Computed values

Q: What does r²SCAN give for magnesium hafnium technetium oxide (Mg16Hf7TcO32) (C2/m)?
A: The atomic volume is 12.7 A^3/atom.

Task: estimate the r²SCAN+rVV10 result for Hg8Cd23OsTe32 (P222).
Answer: theoretical density 6.39 g/cm³, signed distance to the hull of all other phases (positive above) 56 meV atom⁻¹, crystal binding energy relative to isolated atoms 2.32 eV atom⁻¹ and Fermi-level density of states 0.00 per eV per atom

Task: estimate the r²SCAN result for A15 Nb3In(2 1 0) surface.
Answer: WF 4.10 eV

Q: What does r²SCAN+rVV10 give for Rb6Na4Tl13 intermetallic (Im-3)?
A: The B_0 is 19 GPa.

Task: estimate the r²SCAN result for Y2Pt3Cu intermetallic (P63/mmc).
Answer: theoretical density 12.66 g/cm³, signed distance to the hull of all other phases (positive above) 24 meV atom⁻¹, crystal binding energy relative to isolated atoms 5.90 eV atom⁻¹ and Fermi-level density of states 0.39 per eV per atom

Q: What does r²SCAN give for Mg2HgCdS4 (I-42m)?
A: The theoretical density is 4.22 g/cm³, the signed distance to the hull of all other phases (positive above) is 27 meV atom⁻¹ and the crystal binding energy relative to isolated atoms is 3.17 eV atom⁻¹.

Task: estimate the HSE06, as a correction to r²SCAN+rVV10 result for FeSb3O7(0 0 1) surface (P21) (remark: a learned potential puts a cut that couldn't be used 0.06 J/m² lower).
Answer: ionisation potential at the HSE06 level 5.33 eV and EA (HSE06, most stable surface) 2.77 eV

Task: estimate the r²SCAN result for MnFe4Ga intermetallic (P3m1).
Answer: rigidity modulus 66 GPa and modulus of elasticity 171 GPa